Compound, Symmetry, System, Method, Remark, Computed E_gap [eV], lab value
Ge, Ia-3, -, LDA, -, 0.0, -
Ge3Si, R3m, -, HSE06, -, 0.9, -
trigonal AuSbAsBr, P3m1, 2 GPa, PBE, -, 0.0, -
MgZn4S5, R3m, -, HSE06, -, 3.5, -
wurtzite zinc sulphide, -, -, AM05, -, 2.2, "band gap = 3.91 eV (2H, 2 K, gap at Gamma)"
SnGeSi2O8, Imm2, -1% biaxial strain in the (010) plane, HSE06, -, 4.9, -
monoclinic W2GeSi3, C2/m, +0.5% [100] uniaxial strain, PBE, -, 0.0, -
rhombohedral gallium(III) oxide, R-3, -, HSE06@PBE, -, 4.4, "Ga2O3 (β, C2/m): band gap = 5.0 eV"
cubic aluminum nitride, F-43m, -1% biaxial strain parallel to (111), PBEsol, -, 3.1, "unstrained AlN (zincblende, F-43m): band gap = 5.4 eV (0 K)"
cubic rhodium aluminide, Pm-3m, lattice fixed to that of NiAl, LDA, -, 0.0, -
orthorhombic Al3Ga3P5As, Pmm2, +0.5% [100] uniaxial strain, HSE06@PBE, -, 2.1, -
Al3As2Sb, P3m1, "+1.5% uniaxial strain along [0001], other dimensions held", GW (G₀W₀@PBE), -, 1.2, -
tetragonal CsBrF, I4/mmm, -, LDA, -, 2.5, -
orthorhombic CrLaGe2, Cmcm, +1.12% [100]/[001] shear strain, PBEsol, -, 0.0, -
SnSiGe2, P-4m2, -1% uniaxial strain along [100], HSE06, "doubtful: the step to a band edge, which was taken from another method's bands, may not hold here", 0.6, -
titanium ditelluride, -, 2D sheet, r²SCAN, -, 0.0, -
TaNbN2, Pm, "+2% uniaxial strain along [100], other dimensions held", r²SCAN, -, 0.0, -
germanium disulfide, -, 2D sheet, revPBE+D3(BJ), -, 1.5, -
L12 PdCu3, Pm-3m, -2% biaxial strain in the (001) plane, WC+SOC, -, 0.0, "unstrained PdCu3 (Fm-3m): band gap = 0 eV (a metal, no gap)"
GeSi3O8, C2, +1.6% uniaxial strain along [010], HSE06@PBE, -, 6.8, -
Ag3CuBr4, R-3m, on the lattice of Ag3CuCl4, GFN1-xTB (tight binding), -, 1.3, -
trigonal Al5InN6, P3m1, +1.8% [1-100]/[11-20] shear strain, PBEsol, -, 1.4, -
wurtzite boron nitride, -, -0.8% biaxial strain parallel to (10-10), HSE06@PBE, -, 6.5, unstrained BN (phase not stated): band gap = 5.8 eV (298 K)
orthorhombic GaAl3Sb2As2, Cmm2, "(001)-plane biaxial strain: +3.6%, cell clamped out of plane", PBE, -, 0.3, -
chalcopyrite copper gallium diselenide, I-42d, -, r²SCAN, -, 0.6, band gap = 1.7 eV (chalcopyrite)
orthorhombic Al4PAs2Sb, Pmm2, -, HSE06@PBE, -, 1.3, -
monoclinic Pb2Sn6SSe5Te2, Pm, -, PBE0@PBE, "doubtful: the k-points may have missed a band edge, or a crossing of bands", 1.7, -
tetragonal CuAgCeGe2, I-4m2, -1% biaxial strain parallel to (001), PBE, -, 0.0, -
hexagonal W2S3Se, P-6m2, "ordering with P-6m2 symmetry, 20% of pairs unlike", PBE+D3(BJ), -, 0.5, -
trigonal Li2NaH3, P-3m1, -1% [11-20] uniaxial strain, GW (G₀W₀@PBE), -, 5.8, -
AuAlPI, R3m, -, PBE+D3(BJ), -, 0.0, -
tetragonal manganese gallium nitride, P4/mmm, -1.5% biaxial strain parallel to (001), PBEsol, not the ground state, 0.0, -